According to HSE06 hybrid DFT, the Mn_Ni defect in AgNiSbS3 (P2_12_12_1) (remark: further charges may be stable) has a transition level above valence band (+1/0) of 1.19 eV and a transition level below conduction band (+1/0) of 0.53 eV.
According to HSE06 hybrid DFT, the (0 1 0) facet of Ca2SiF8 (C2/m) (top layer 2 F, then Ca2SiF4, from the bulk band edges) has an ionization energy of 9.8 eV.
At the r2SCAN meta-GGA level, MgSn2O3 (Pnma) shows a formation energy of -1.8 eV per atom.
At the r2SCAN meta-GGA level, the (01-12) facet of ordered Ga0.5Al0.5BO3 (R-3) (top layer a half-occupied layer of B2O2, then 2 O, from the bulk band edges) shows an electron affinity of 3.0 eV.
According to r2SCAN meta-GGA, the (1 0 0) facet of YMoB4 (Pbam) (top layer B (out of YMoB), then B, YMo (out of YMoB), B, B, B, B, YMoB, B, B, YMoB and B) has a surface energy of 2.8 J/m².
At the HSE06 hybrid DFT level, Si on In's site next to Zr on In's site in bixbyite In2O3 (Ia-3) shows a net spin moment (charge +2) of 0 μB.
According to r2SCAN meta-GGA, the (1 0 3) facet of ThCr2Si2-type PrCo2P2 (top layer Co, then P) (remark: 4f moments left out) has a moment within spheres of topmost atoms (Co) of 1.15 μB.
According to r2SCAN meta-GGA, the (1 1 0) facet of ordered Cd0.5Zn0.5S (I-42d) (top layer S, then CdZn, from the bulk band edges) has an ionization energy of 6.3 eV.